{"compound": "Sr3Al2O6", "space_group": "I4/mmm", "system": "neutral Al vacancy, Al-rich", "method": "DFT (r2SCAN)", "formation energy [eV]": 9.01}
{"compound": "Sn2Ge4Te7", "space_group": "R-3m", "system": "neutral Ge vacancy, Ge-rich", "method": "r²SCAN+rVV10", "formation energy [eV]": 0.49}
{"compound": "BaPtSn", "space_group": "Pnma", "system": "neutral barium vacancy defect, barium-rich environment", "method": "DFT (r2SCAN)", "formation energy [eV]": 2.26}
{"compound": "ScTiN2", "space_group": "R-3m", "system": "neutral nitrogen vacancy defect, nitrogen-rich environment", "method": "DFT (r2SCAN)", "formation energy [eV]": 3.11}
{"compound": "Ti2NbO6", "space_group": "P42/mnm", "system": "neutral oxygen vacancy defect, oxygen-rich environment", "method": "DFT (r2SCAN)", "formation energy [eV]": 5.92}
{"compound": "brannerite-type ZnV2O6", "space_group": "C2/m", "system": "neutral vanadium vacancy defect, vanadium-rich environment", "method": "r²SCAN+U", "formation energy [eV]": 10.57}
{"compound": "alpha-Gd2Si2O7", "system": "neutral oxygen vacancy defect, oxygen-rich environment", "method": "DFT (r2SCAN)", "formation energy [eV]": 6.06}
{"compound": "CaPt4Ga2", "space_group": "P42/mnm", "system": "neutral gallium vacancy defect, gallium-rich environment", "method": "DFT-PBEsol", "formation energy [eV]": 2.44}
{"compound": "Sc2TeO6", "space_group": "P321", "system": "neutral oxygen vacancy defect, oxygen-rich environment", "method": "DFT (r2SCAN)", "formation energy [eV]": 3.49}
{"compound": "CaNiGe2O6", "space_group": "C2/c", "system": "neutral oxygen vacancy defect, oxygen-rich environment", "method": "r²SCAN+U", "formation energy [eV]": 3.67}
{"compound": "BaMn2Ru4O11", "space_group": "P63mc", "system": "neutral oxygen vacancy defect, oxygen-rich environment", "method": "DFT (r2SCAN)", "formation energy [eV]": 2.78}
{"compound": "Sr2RuNbO6", "space_group": "I4/m", "system": "neutral oxygen vacancy defect, oxygen-rich environment", "method": "DFT (r2SCAN)", "formation energy [eV]": 4.78}